Computed values

AgHgBr3 (C2/m), (11-2) facet | r²SCAN+D4 | surface formation energy: 0.17 J m⁻²
Cs2ZrGe3O9 (P63/m), neutral O vacancy, O-rich | r2SCAN | formation energy E_f: 3.72 eV
In2(CN2)3 (R-3c), ion: Cu, by: interstitial, directions: 1 | a search for hops corrected in HSE06 (with a learned potential, which alone relaxed some or all structures) | HSE06-calculated migration energy Em of Cu_i along the easiest route: 1.26 eV
ZrPt2Cu (P4/mmm), (211) facet | r2SCAN | work function φ: 4.41 eV